Computed values

| Compound | Symmetry | System | Theory | Result |
|---|---|---|---|---|
| zirconium disulphide | No. 166 | 2D sheet, 3 monolayers | MS2 | electron affinity 5.34 eV |
| Li3Au8 | No. 12 | - | PET-OMAD-S (machine-learned potential) | volume 15.9 Å³ per atom |
| Ti2Bi | No. 139 | Pb-on-Bi substitution, 1-in-10 replacement | PBEsol | substitution energy 0.45 eV |
| AuSnBi | No. 156 | - | PET-OMat-S (machine-learned potential) | formation energy -0.06 eV per atom |
| RbMgCrBr6 | No. 149 | (11-20) slab, 6.6 Å thick film | HISS | ionization potential 8.08 eV |
| TiCoAl | No. 107 | (100) slab, 7.0 Å thick film | BEEF-vdW | density of states within about 0.2 eV of the Fermi level 0.941 states/eV per atom |
| ordered In0.5Ga0.5As0.375Sb0.625 | No. 8 | - | PBEsol | formation energy -0.13 eV per atom |
| La2AgIn3 | No. 156 | - | PBEsol | density of states within about 0.4 eV of the Fermi level 0.457 states/eV per atom |
| CaZnPb | No. 186 | - | r²SCAN-L | calculated band gap 0.00 eV |
| SrNiSi2 | No. 160 | (11-20) slab, 5.8 Å thick film | r²SCAN+rVV10 | density of states within about 0.2 eV of the Fermi level 0.464 states/eV per atom |
| CaScSe2 | No. 166 | (10-10) slab, 6.8 Å thick film | SOGGA | work function 3.56 eV |
| Nb11W | No. 71 | (001) slab, 4.9 Å thick film | r2SCAN | density of states within about 0.2 eV of the Fermi level 0.769 states/eV per atom |